{"formula": "Mg3O2S", "sg": "#63", "xc": "r2SCAN+rVV10", "mean atomic volume [Å^3/atom]": 12.8}
{"formula": "K3Au3Bi2", "sg": "R-3m", "xc": "r2SCAN+rVV10", "formation energy from the elements [eV per atom]": -0.42}
{"formula": "CuCoF3", "sg": "P-1", "xc": "r2SCAN+U", "mean atomic volume [Å^3/atom]": 11.7}
{"formula": "GeN", "sg": "#58", "xc": "r²SCAN", "formation energy from the elements [eV per atom]": -0.04}
{"formula": "PbTiO3", "sg": "#13", "xc": "G0W0@r2SCAN (with r2SCAN's spin-orbit coupling added)", "calculated smallest direct gap from G0W0 with spin-orbit coupling [eV]": 4.78, "smallest vertical gap minus band gap by single-shot GW including spin-orbit effects [eV]": 0.23}
{"formula": "GeBPO5", "sg": "C2/c", "xc": "r2SCAN+rVV10", "mean atomic volume [Å^3/atom]": 11.7}
{"formula": "Na2Ni3Cl8", "sg": "#166", "xc": "r2SCAN+U", "shear elastic modulus [GPa]": 15, "E-modulus [GPa]": 40}
{"formula": "Ti5Si2O", "sg": "#12", "xc": "r²SCAN", "mass density [g cm⁻³]": 4.63, "E_hull (compound itself excluded from the hull) [meV atom⁻¹]": 47, "cohesive energy Ec [eV per atom]": 5.67, "DOS(EF) [per eV per atom]": 0.52}
{"formula": "Zr6AlGe", "sg": "#5", "xc": "r²SCAN", "mean atomic volume [Å^3/atom]": 21.5}
{"formula": "GeTc2O6", "sg": "P-31m", "xc": "HSE06", "calculated bandgap energy [eV]": 3.04}
{"formula": "B46C13", "sg": "#1", "xc": "derived from r2SCAN and from diffusion Monte Carlo on cohesion (with LDA's fixed nodes)", "cohesive energy per unit volume from diffusion Monte Carlo [eV/Å³]": 0.911}
{"formula": "Cd2AlAsS2", "sg": "R3m", "xc": "r2SCAN+rVV10", "E_hull (compound itself excluded from the hull) [meV atom⁻¹]": 11}
{"formula": "Cu2MoO3", "sg": "#8", "xc": "r²SCAN", "formation energy from the elements [eV per atom]": -1.15}
{"formula": "La2MgSnTe6", "sg": "#25", "xc": "r2SCAN+rVV10", "mass density [g cm⁻³]": 6.11, "E_hull (compound itself excluded from the hull) [meV atom⁻¹]": 22, "cohesive energy Ec [eV per atom]": 4.10, "DOS(EF) [per eV per atom]": 0.12}
{"formula": "ZnBeTe2", "sg": "#115", "xc": "r2SCAN+rVV10", "calculated bandgap energy [eV]": 2.02}
{"formula": "MnO", "sg": "#136", "xc": "r2SCAN+U", "energy gain of the lowest magnetic state found (collinear or noncollinear) over the trial's own order [meV per magnetic atom]": 0.0, "stabilisation energy of non-collinear magnetic order at fixed crystal structure [meV per magnetic atom]": 0.0, "noncollinear stabilization energy relative to the most stable collinear configuration [meV per magnetic atom]": 0.0, "energy lowering from the most stable planar or collinear to a non-coplanar spin structure [meV per magnetic atom]": 0.0, "energy of the FM state above the lowest magnetic order (collinear or noncollinear) [meV per magnetic atom]": 126, "magnetisation with non-collinear order allowed [T]": 0.00}